[r2SCAN] Ca2TiGeO6 in P21/c: atomic volume = 10.8 Å³ per atom